dissociation of adsorbed SiBrCl2 into SiCl2* and Br* on Si-terminated t-WSi2(112) (tetragonal); rev-vdW-DF2 (remark: this method missed its lab check; the saddle is mainly another motion than the bond's breaking); activation energy (E_a) relative to the adsorbed reactant state 0.16 eV
reaction Ru(CH3)Cp(CO)2* → Ru(CH3)(CO)2* + (Cp)* on Ru(0001); RPBE//rev-vdW-DF2 (remark: it probably has a faster way to split; DFT didn't follow the whole path); activation energy (E_a) relative to the adsorbed reactant state 0.80 eV; E_a,app (from the gas-phase reactant) 0.38 eV
the reaction CH3CHOH* → CH3CHO* + H* on Mo(110); r2SCAN+rVV10//rev-vdW-DF2 (remark: the same calculation in rev-vdW-DF2 missed its lab check); activation energy (E_a) relative to the adsorbed reactant state 0.59 eV
elementary step SiCl3CH3* → CH3* + SiCl3* over silicon-terminated ZrSi2(021) indexed with c < a < b; optB88-vdW//rev-vdW-DF2 (remark: the same calculation in rev-vdW-DF2 missed its lab check); activation energy (E_a) relative to the adsorbed reactant state 1.76 eV; E_a,app (from the gas-phase reactant) 1.25 eV
bond-breaking step that turns adsorbed SiF3I into adsorbed SiF3 plus iodine adatom on Co/Si-terminated CoSi(100); RPBE//rev-vdW-DF2; activation energy (E_a) relative to the adsorbed reactant state 0.34 eV; E_a,app (from the gas-phase reactant) 0.30 eV
reaction C2H6* → 2 CH3* on Si-terminated hexagonal MoSi2(10-11); r2SCAN+rVV10//rev-vdW-DF2 (remark: the same calculation in rev-vdW-DF2 missed its lab check; only an estimate, as no saddle converged); activation energy (E_a) relative to the adsorbed reactant state 2.38 eV; E_a,app (from the gas-phase reactant) 2.14 eV
SiCl(CH3)3(ads) → Si(CH3)3(ads) + Cl(ads) on the Ir(111) surface; r2SCAN+rVV10//rev-vdW-DF2 (remark: the same calculation in rev-vdW-DF2 missed its lab check); activation energy (E_a) relative to the adsorbed reactant state 0.85 eV; E_a,app (from the gas-phase reactant) 0.03 eV
reaction Ta((CH3)3CN)* → TaN* + CH3C(CH3)CH3* on N-terminated ε-TaN(10-11); RPBE//rev-vdW-DF2 (remark: a lower path, on which other bonds change too, may exist; the barrier may be too low, as DFT didn't follow the whole path); activation energy (E_a) relative to the adsorbed reactant state 0.96 eV